{"compound": "interstitial oxygen beneath the stepped Ir(211) surface", "system": "weakest-bound O at 9.6 atoms/nm² (7/cell), most stable site at 2.15–4.3 Å depth, others still adsorbed", "method": "rev-vdW-DF2", "remark": "this method missed its lab check on pure metals", "energy relative to O on the surface [eV]": 2.97}
{"compound": "subsurface O interstitial at the Al-terminated θ-CuAl2(001) surface", "system": "weakest-bound O at 5.5 atoms/nm² (4/cell), most stable site at 2.15–4.3 Å depth, others still adsorbed", "method": "RPBE on rescaled rev-vdW-DF2 geometries", "remark": "the same calculation in rev-vdW-DF2 missed its lab check on pure metals", "energy relative to O on the surface [eV]": 1.20}
{"compound": "interstitial O in the subsurface of Al/Ir-terminated IrAl(110)", "system": "O coverage 5.9 atoms/nm² (3 per cell), most weakly bound atom at its most stable subsurface site within 2.15 Å of the surface, the rest staying adsorbed", "method": "r2SCAN+rVV10 on rescaled rev-vdW-DF2 geometries", "remark": "the same calculation in rev-vdW-DF2 missed its lab check on pure metals; metastable, as a structure with another adatom moved lies lower", "energy relative to O on the surface [eV]": 2.80}
{"compound": "oxygen interstitial in the subsurface region of CoSi2(111) (Si-terminated)", "system": "O coverage 4.0 atoms/nm² (2 per cell), most weakly bound atom at its most stable subsurface site within 2.58 Å of the surface, the rest staying adsorbed", "method": "r2SCAN+rVV10 on rescaled rev-vdW-DF2 geometries", "remark": "the same calculation in rev-vdW-DF2 missed its lab check on pure metals; the thin clean slab is slightly more stable with its upper planes slid", "energy relative to O on the surface [eV]": 1.60}
{"compound": "oxygen interstitial in the subsurface region of Mo3Si(110) (Si-terminated)", "system": "O coverage 4.4 atoms/nm² (3 per cell), most weakly bound atom at its most stable subsurface site within 2.15 Å of the surface, the rest staying adsorbed", "method": "BEEF-vdW on rescaled rev-vdW-DF2 geometries", "remark": "the same calculation in rev-vdW-DF2 missed its lab check on pure metals; a host atom moved far off its site", "energy relative to O on the surface [eV]": 1.74}
{"compound": "O absorbed interstitially just under the Si-terminated (112) surface of WSi2 (tetragonal)", "system": "weakest-bound O at 4.8 atoms/nm² (4/cell), most stable site at 2.15–4.3 Å depth, others still adsorbed", "method": "RPBE on rescaled rev-vdW-DF2 geometries", "remark": "the same calculation in rev-vdW-DF2 missed its lab check on pure metals", "energy relative to O on the surface [eV]": 4.34}
{"compound": "interstitial O in the subsurface of Al/Rh-terminated RhAl(110)", "system": "O coverage 10.6 atoms/nm² (8 per cell), most weakly bound atom at its most stable subsurface site within 2.15 Å of the surface, the rest staying adsorbed", "method": "rev-vdW-DF2", "remark": "this method missed its lab check on pure metals; the layer reconstructs the surface, and other reconstructions may be lower; a whole plane shifted sideways, so it may depend on the slab's size; metastable, as a structure with another adatom moved lies lower", "energy relative to O on the surface [eV]": 1.42}